{"compound": "BaSeCl", "space_group": "#71", "method": "HSE06", "calculated E_g [eV]": 2.31}
{"compound": "Ni2CuAl4", "space_group": "#139", "method": "HSE06", "DOS near E_F (about ±0.2 eV) [states/eV per atom]": 0.263}